DFT results

Compound & Space group & Case & Theory & Result \\
\hline
rhombohedral Cd5SSeTe3 & R3m & +1.6% uniaxial deformation along [0001], cell otherwise fixed & DFT-LDA & E(ε) − E(0) 1.907 meV per atom; σ_uniaxial (tensile > 0) 1.246 GPa \\
hexagonal CsCdSb & P63/mmc & - & GGA-PBEsol & bulk modulus K 23 GPa \\